First-principles data

Within r²SCAN+rVV10, the reaction [C6H6N]* + Hf(NMe2)4 → NMe2* + [C6H6N]Hf(NMe2)3 (Hf(NMe2)4 = tetrakis(dimethylamido)hafnium) at a full inhibitor layer of aniline (bound by aniline + OH* → C6H6N* + H2O; 4.2 per nm²), less one molecule per cell, on OH-covered Cu2O(100) (5.6 bridging OH per nm²), a model for native Cu oxide (1.43 nm² surface unit cell) (remark: not checked against measurements; in the adsorbed product the ligand only bridges to the surface) is found to have a reaction energy with the products still adsorbed, referenced to the separated reactants of 1.32 eV.